GaAs–20% GaSb solid solution with 10^18.16 cm⁻³ Be doping, grown at 400 °C (anion share 0.55) by HSE (33% exact exchange) defect energies in mass action → log₁₀ of the free-hole density n_h in cm⁻³ 18.16, thermodynamic supersaturation -0.254 eV
Y2O2(SO4) (space group I-42m) by GW (G0W0 from r2SCAN) → calculated energy gap 7.95 eV
LaHCl (space group P4/nmm) by DFT (r2SCAN) → magnetic moment per atom 0.00 μB per atom
PrNiHgH2(11-23) (space group P6_3/mmc), nonmagnetic calculation by DFT (r2SCAN) → E_surf 0.96 J/m^2